Calculated properties

| Formula | Space group | Theory | Atomic volume [Å3/atom] |
|---|---|---|---|
| CoInCl6 | C2 | r²SCAN+U+rVV10 | 23.2 |
| Ca2Fe7O11 | C2/m | r2SCAN | 10.5 |